Simulation summary

PaBN (010) surface (space group #63) / r2SCAN / surface formation energy: 1.3 J/m2
ScInHfS5 (space group P63mc) / r2SCAN+rVV10 / total magnetic moment per atom: 0.0 μB/atom